| crystal | space group | case | measured | theory | remark | result |
|---|---|---|---|---|---|---|
| D019 NbCo₃ | - | - | NbCo3 (phase not stated): formation enthalpy = -14.1 kcal/mol (298 K) | MACE-MPA-0 (machine-learned potential) | - | heat of formation -0.15 eV atom⁻¹ |
| rutile vanadium(IV) oxide (100) surface | P4₂/mnm, no. 136 | 4.5 Å thick film | VO2 (P21/c): work function = 4.81 eV | GGA-PBE | - | work function Φ 5.25 eV |
| InAlAsSb (112̄0) surface | R3m, no. 160 | 4.3 Å thick film | - | GGA-PBEsol | - | ionization energy 5.22 eV |
| Ta₂B (ditantalum boride) | Pbcn, no. 60 | - | - | PET-OMat-S (machine-learned potential) | - | heat of formation -0.32 eV atom⁻¹ |
| HfZr₂N₃ (001) surface | I4/mmm, no. 139 | 20.6 Å thick film | - | WC | - | density of electronic states g(E) within roughly 0.2 eV on either side of the Fermi level 0.350 states/eV per atom |
| SrCaRu₂O₆ | Amm2, no. 38 | V_O⁰ center (site 2 of 4), periodic cell with 30 atoms | - | GGA-PBE | - | density of electronic states g(E) within roughly 0.4 eV on either side of the Fermi level 0.670 states/eV per atom |
| GaAl₄As₅ (100) surface | I4̄, no. 82 | 4.5 Å thick film | - | r²SCAN | - | EA 4.60 eV |
| MoNiSi (110) surface | F4̄3m, no. 216 | 9.9 Å thick film | - | AM05 | - | work function Φ 4.45 eV |
| MgSiO3 | C2/m | (100) surface, 15.5 Å film | - | GGA-PBEsol | - | average nearest-neighbour interatomic distance 1.774 Å; height difference between the highest and lowest nuclei in the film 14.41 Å; minimum interatomic distance 1.622 Å |
| BiSbSe₂Te | R3m, no. 160 | free-standing 2D crystal, 3 layers thick | - | HSE06@PBE | - | EA 4.54 eV |
| Ge₃Si₃N₈ | Pm, no. 6 | Al_Ge center (site 3 of 3), 16.7% Al substitution | - | RPBE+D3 | doubtful: the moment doesn't fit the electron count, so bands are partly filled on this k-mesh | total spin magnetic moment of the cell 0.709 μB; maximum atom-resolved spin moment 0.089 μB |
| AgTiGe | - | (10-10) film, about 12 Å thick (on the ordered crystal's own axes) | - | GGA-PBEsol | - | density of electronic states g(E) within roughly 0.2 eV on either side of the Fermi level 0.834 states/eV per atom; spin polarization near EF -4.22 %; maximum atom-resolved spin moment 0.636 μB |